First-principles data

* ordered InP0.5As0.25Sb0.25 (#156): optPBE-vdW incompressibility 47 GPa
* Cr3Hf2Ta3C8 (P2/m): DFT-PBEsol (remark: without LO-TO splitting) top zone-centre optical mode 739 cm^-1
* MgCuSn2 (Cmcm): revTPSS (remark: doubtful: it includes the strain energy of another functional's geometry) formation energy -0.1 eV/atom
* SnZnAsP (#24), uniaxial strain ∥ [100]: +2.4%: DFT-PBEsol calculated bandgap energy 0.2 eV
* FePb2SbO6 (#225): PET-OMat-S (machine-learned potential) (remark: not the ground state) incompressibility 150 GPa
* HgZn3Te4 (I-42m): DFT-PBEsol calculated minimum direct energy gap 0.646 eV
* Pt3CaSi2 (#191): DFT (r2SCAN) (remark: doubtful: two programs disagree under PBEsol) single-crystal elastic constant C11 207.4 GPa, single-crystal elastic constant C33 350.9 GPa
* BNH5Cl (Cmc21): HSE06+D3 calculated minimum direct energy gap 7.323 eV, median of the optical transition energies 12.43 eV